Simulation summary

Task: estimate the optB88-vdW result for TaAu (space group P4/nmm).
Answer: volume per atom 17.9 A^3/atom